Computed values

| Compound | Case | Functional | Remark | Forward barrier from the adsorbed state [eV] | Barrier height relative to the separated reactants [eV] |
|---|---|---|---|---|---|
| hydroxylated (101) face of α-cristobalite (SiO₂) bearing 4.9 Q³ silanols per nm² | etch step (*O)3GeF + HF(g) + H2O(g) → (*O)2GeF2 + *OH + H2O(g) (HF breaking the Ge-O back bond, with H2O as the proton's relay; Ge in place of the reacting Si atom), cell area 1.63 nm² | RPBE//r²SCAN+rVV10 | r2SCAN+rVV10 missed its lab check on barriers; a barrierless path may exist; a higher saddle may lie on the way; a lower path may exist; the saddle covers only a later part of the step | 1.25 | 0.47 |